Computed values

Within r2SCAN, GaMo3O6 (P1) is found to have a magnetic moment of 0.00 μB/atom. ScGa3O3 (C2/m) was studied in r2SCAN, where its magnetic moment equals 0.00 μB/atom. Within r²SCAN+rVV10, VAg2As2 (R-3m) is found to have a magnetic moment of 0.00 μB/atom. Within r2SCAN, Ti3SiO (Cmcm) is found to have a magnetic moment of 0.00 μB/atom. BaCuFeO3 (Cmce) was studied in r²SCAN+U, where its magnetic moment equals 0.00 μB/atom. scandium thiophosphate (C2/m) was studied in r²SCAN+rVV10, where its magnetic moment equals 0.00 μB/atom. Cu4SnO4 (P42/nmc) was studied in r²SCAN+rVV10, where its magnetic moment equals 0.00 μB/atom. Within r2SCAN, HfFe11Co4Be32 (F-43m) is found to have a magnetic moment of 0.67 μB/atom. Ca2MnRuO6 (P21/c) was studied in r2SCAN, where its magnetic moment equals 0.10 μB/atom. Within r2SCAN, Ni4Pd6Te (P4/mmm) (remark: the magnetic order is undecided) is found to have a magnetic moment of 0.39 μB/atom. B2O2S (P-1) was studied in r2SCAN, where its magnetic moment equals 0.00 μB/atom. Within r2SCAN, Ti2NbGa (Fm-3m) is found to have a magnetic moment of 0.00 μB/atom. Within r2SCAN, ScAgC (P-1) is found to have a magnetic moment of 0.00 μB/atom. Within r2SCAN, Ra2BaIrO6 (P-1) (remark: the magnetic order is undecided) is found to have a magnetic moment of 0.06 μB/atom. GaCrMoTe4 (R3m) was studied in r2SCAN (remark: the magnetic order is undecided), where its magnetic moment equals 0.43 μB/atom. Within r2SCAN, GeNb4Te8 (Imm2) is found to have a magnetic moment of 0.02 μB/atom. Mn2NiCu (I4/mmm) was studied in OFR2, where its magnetic moment equals 0.00 μB/atom. Within r²SCAN+rVV10, ordered Ba0.5Ca0.5AuAs (Pnnm) is found to have a magnetic moment of 0.00 μB/atom. PdIn2GeTe5 (P1) was studied in r²SCAN+rVV10, where its magnetic moment equals 0.00 μB/atom. Bi2CoO5 (Pmc21) was studied in r²SCAN+U+rVV10, where its magnetic moment equals 0.00 μB/atom. TiTeF8 (P212121) was studied in r²SCAN+rVV10, where its magnetic moment equals 0.00 μB/atom. Y2Mn2O5 (Cmcm) was studied in r²SCAN+U, where its magnetic moment equals 0.00 μB/atom. Within PBEsol, Ca5PtSi2 (I4/mcm) is found to have a magnetic moment of 0.00 μB/atom. Within r²SCAN+U, CoF3 (Pnma) is found to have a magnetic moment of 0.00 μB/atom.